Computed values

[CCSD(T)//ωB97X-D3(BJ)] O atom loss from gaseous NiOF to form NiF (remark: not checked against measurements; some of this molecule's thresholds have a large triples correction): 0 K bond dissociation energy = 4.16 eV
[B2GP-PLYP-D3(BJ)//ωB97X-D3(BJ)] the gas-phase dissociation CClBr → CBr + Cl (remark: not checked against measurements): 0 K bond dissociation energy = 3.29 eV
[r2SCAN-D4//ωB97X-D3(BJ)] gas-phase dissociation SnEt → Sn + C2H5 (remark: not checked against measurements; an atom's spin-orbit lowering may be too small): 0 K bond dissociation energy = 1.87 eV
[ωB97M-V//ωB97X-D3(BJ)] Cl atom loss from gaseous IrHCl3 to form IrHCl2 (remark: not checked against measurements): 0 K bond dissociation energy = 2.34 eV
[r2SCAN-D4//ωB97X-D3(BJ)] F atom loss from gaseous HfF4(PH3) to form HfF3(PH3) (remark: not checked against measurements): 0 K bond dissociation energy = 6.90 eV
[PBE0-D3(BJ)//ωB97X-D3(BJ)] gas-phase dissociation GaMe3(C2H4) → GaMe3 + C2H4 (remark: not checked against measurements): 0 K bond dissociation energy = 0.22 eV
[ωB97M-V//ωB97X-D3(BJ)] gas-phase dissociation Zn(OSiMe3) → Zn + OSiMe3 (remark: not checked against measurements): 0 K bond dissociation energy = 1.94 eV
[B2GP-PLYP-D3(BJ)//ωB97X-D3(BJ)] O atom loss from gaseous SnOF2 to form SnF2 (remark: not checked against measurements): 0 K bond dissociation energy = 1.88 eV